| crystal | symmetry | functional | result |
|---|---|---|---|
| ScMg3TiSb4 | Pmn21 | r2SCAN+rVV10 | density 4.83 g/cm³; formation energy ΔEcp relative to the most competing phases 146 meV per atom; atomisation energy per atom 3.37 eV per atom; DOS at EF 0.21 per eV per atom |
| PtSeO5 | P21/c | r2SCAN+rVV10 | formation energy -0.49 eV per atom |
| Rb2GeF6 (rubidium hexafluorogermanate) | Fdd2 | DFT-r2SCAN | calculated bandgap 4.31 eV |
| LaMg3N3 | Pnma | DFT-r2SCAN | volume 13.8 Å3/atom |